Calculated properties

perovskite-type BaZrO3 in which calcium replaces 2 of the barium atoms in 8 formula units, one quasi-random realization, no residual stress by HSE06 on r2SCAN+rVV10 geometries (remark: not checked against measurements; the perovskite cell's tilts and polarity may come from its cation order) => formation energy relative to 0.75 perovskite BaZrO3 + 0.25 perovskite CaZrO3 154.9 meV per formula unit